Computed values

r2SCAN predicts that a defect pair of a substitutional N impurity at the As site and a substitutional Zn impurity at the Ga site (NAs–ZnGa) in cubic GaAs (charge -1, atom: As with 3 Ga at 2.43 to 2.46 Å and 1 Zn at 2.51 Å, 2.5 Å from the defect) has a ground-state Bader charge of As of -0.68 e and a change in As Bader charge relative to the perfect crystal of -0.01 e.
r2SCAN gives a defect pair of a substitutional Te impurity at the As site and H in an interstitial position (Te_As–Hᵢ) in zinc-blende AlAs (charge 0) an As Bader charge (one atom, 6.1 Å from the defect center) of -1.99 e.
r2SCAN predicts that a substitutional Sc impurity at the Ga site (ScGa) in CuAu-I ordered InGaAs₂ (In and Ga in alternate (001) planes (the real alloy is mostly random), charge 0) has an As Bader charge averaged over 4 atoms located 2.6 Å from the center of the defect of -0.95 e, an In Bader charge averaged over 8 atoms located 4.2 Å from the center of the defect of 0.70 e and a Ga Bader charge averaged over 4 atoms located 4.2 Å from the center of the defect of 0.69 e.